DFT results

- Rb₂MnTe₂ [C2/c, no. 15], neutral rubidium vacancy, 30-atom supercell, referenced to the pure elements: PET-OMat-S (machine-learned potential) E_form 1.80 eV
- NbMo₃As₄ [Pm, no. 6], neutral molybdenum vacancy (site 3 of 3), (001) biaxial strain ε = -1% (indexed on the ordered crystal's axes), 32 atoms per cell, elemental reference states: PW91 (remark: doubtful: it includes the strain energy of another functional's geometry) E_form 0.59 eV
- ordered MoS₀.₅Se₁.₅ [P3m1, no. 156], neutral sulfur-on-selenium antisite (site 1 of 3), 24-atom supercell, referenced to the pure elements: DFT-LDA (remark: doubtful: it includes the strain energy of another functional's geometry) E_form -0.52 eV
- magnesium metasilicate [R32, no. 155], neutral magnesium-on-silicon antisite, 40-atom supercell, referenced to the pure elements: GGA-PBE E_form 4.15 eV
- ordered Cd₀.₂₅Hg₀.₅Zn₀.₂₅S [Amm2, no. 38], neutral interstitial copper, 32-atom supercell, referenced to the pure elements: GGA-PBEsol E_form 1.43 eV
- Sn₂GeS₂Se₄, neutral germanium-on-tin antisite (next to 3 S and 3 Se) in a sheet, 27-atom supercell, referenced to the pure elements: DFT-LDA (remark: doubtful: it includes the strain energy of another functional's geometry) E_form 0.70 eV
- Cu₅AuSn₂ [Amm2, no. 38], neutral tin-on-copper antisite (site 3 of 3), 32-atom supercell, referenced to the pure elements: PET-OMAD-S (machine-learned potential) E_form 1.02 eV
- VSe2 [P-3m1], neutral V vacancy, 24-atom cell, Se-rich: PBE+D3(BJ) E_form 1.38 eV
- YSc₅N₆ [P2/m, no. 10], neutral yttrium-on-scandium antisite (site 2 of 3), 24-atom supercell, referenced to the pure elements: BLYP (remark: doubtful: it includes the strain energy of another functional's geometry) E_form 1.17 eV
- ordered Bi₂Se₀.₅Te₂.₅, neutral tellurium vacancy (site 1 of 3) in a sheet, 20-atom supercell, referenced to the pure elements: PET-OMat-S (machine-learned potential) E_form 1.54 eV
- GeSi₂N₄ [I4̄2d, no. 122], neutral germanium-on-silicon antisite, 28-atom supercell, referenced to the pure elements: MACE-MPA-0 (machine-learned potential) E_form 2.48 eV
- Sn₅Si₇ [P3m1, no. 156], neutral interstitial fluorine, Sn-rich case, periodic cell with 36 atoms: GGA-PBE E_form -2.59 eV
- ordered W₀.₂₅Mo₀.₇₅GeSi [P4mm, no. 99], neutral germanium vacancy (next to 5 Ge, 4 Mo and 1 W), 24-atom supercell, referenced to the pure elements: PET-OMat-S (machine-learned potential) E_form 1.33 eV
- CaFe₂PAs [I4mm, no. 107], neutral iron vacancy, 25-atom supercell, referenced to the pure elements: DFT-LDA (remark: doubtful: it includes the strain energy of another functional's geometry) E_form 0.99 eV
- In2Al4NP5 [P1], neutral P-on-Al antisite (site 3 of 4), 24-atom cell, from the pure elements: WC (remark: doubtful: it includes the strain energy of another functional's geometry) E_form 2.27 eV
- ordered Si₀.₅Ge₂.₅N₄ [Pm, no. 6], neutral nitrogen vacancy (site 7 of 8), 28-atom supercell, referenced to the pure elements: GGA-PBEsol (remark: doubtful) E_form 4.45 eV
- ordered Cd₀.₇₅Zn₀.₂₅S₀.₇₅Se₀.₂₅ [Ima2, no. 46], neutral sulfur vacancy (site 2 of 2), 32-atom supercell, referenced to the pure elements: DFT-LDA (remark: doubtful: it includes the strain energy of another functional's geometry) E_form 2.99 eV
- Ru₅Si₃ [Pbam, no. 55], neutral silicon vacancy (13-fold site), Si-rich case, periodic cell with 32 atoms: PET-OMat-S (machine-learned potential) E_form 3.49 eV
- wurtzite indium(III) phosphide [P6₃mc, no. 186], neutral native phosphorus interstitial, P-rich case, periodic cell with 36 atoms: MACE-MPA-0+D3(BJ) (machine-learned potential) E_form 2.02 eV
- LiAuS [Fddd], neutral Li interstitial, 24-atom cell, from the pure elements: GGA-PBEsol (remark: doubtful: it includes the strain energy of another functional's geometry) E_form 0.02 eV
- Pb2AlNbO6 [P4/mmm], neutral O vacancy (next to 1 Al and 1 Nb), 30-atom cell, from the pure elements: PW91 (remark: doubtful: it includes the strain energy of another functional's geometry) E_form 5.22 eV
- ZrMoN2 [P3m1], neutral Mo vacancy, under -0.5% of biaxial strain in the (0001) plane (on the ordered crystal's own axes), 36-atom cell, from the pure elements: DFT-LDA (remark: doubtful: it includes the strain energy of another functional's geometry) E_form 0.95 eV
- B-type scandium(III) oxide, neutral oxygen vacancy (site 1 of 5), Sc-rich case, periodic cell with 45 atoms: SevenNet-l3i5 (machine-learned potential) E_form 0.34 eV
- NaSi₂N₃ [Cm, no. 8], neutral nitrogen vacancy (3-fold site), 36-atom supercell, referenced to the pure elements: PET-OMat-S (machine-learned potential) E_form 4.79 eV